DFT results

Compound; Symmetry; System; Theory; Remark; Minimum resonant phonon-scattering frequency, sharp or broad, from the phase shifts δ(ω) [THz]
cubic boron nitride; F-43m, cubic; As_B, uncharged; PBEsol (partly with r²SCAN force constants) + T-matrix; "not checked against measurements; from a small supercell, whose images affect the defect strongly"; 6.8
β-Ga2O3; C2/m; interstitial P, charge +5; r²SCAN + T-matrix; "not checked against measurements; the defect's scattering is probably a little low; a charged defect's resonance can depend on the cell's size; rough, as a distortion around the defect is nearly unstable"; 0.72
periclase (magnesium monoxide); -; Ge_Mg, defect charge of +2; r²SCAN + T-matrix; "not checked against measurements; the defect's scattering is probably a little low; a charged defect's resonance can depend on the cell's size"; 11
corundum (aluminium oxide); -; Fe_i, +1 charge state with 3 unpaired e⁻; r²SCAN + T-matrix; "not checked against measurements; the defect's scattering is probably a little low; a charged defect's resonance can depend on the cell's size; leaves out scattering by the defect's spin or reorientation"; 4.3
zincblende GeSi; -; O_Ge, ordered structure, neutral defect, O relaxed off-site, resembling an interstitial–vacancy pair; HSE06 (partly with r²SCAN force constants) + T-matrix; "not checked against measurements; from a small supercell, whose images affect the defect strongly; the real, disordered material conducts heat much less well"; 2.2
germanium-I; -; Ru_Ge, uncharged; HSE06 (partly with r²SCAN force constants) + T-matrix; "not checked against measurements; from a small supercell, whose images affect the defect strongly"; 2.4
3C-SiC; F-43m; interstitial Ni, charge +1, 1 unpaired electron; HSE06 (partly with r²SCAN force constants) + T-matrix; "not checked against measurements; the defect's scattering is probably a little low; a charged defect's resonance can depend on the cell's size; leaves out scattering by the defect's spin or reorientation"; 4.0
zincblende indium monoarsenide; -; vacancy on the In sublattice, defect charge of -3; r²SCAN + T-matrix; "not checked against measurements; the defect's scattering is probably a little low; a charged defect's resonance can depend on the cell's size; the host's gap nearly or wholly closes in this functional; a lower structure may have been missed; this charge state may not be the stable one"; 2.4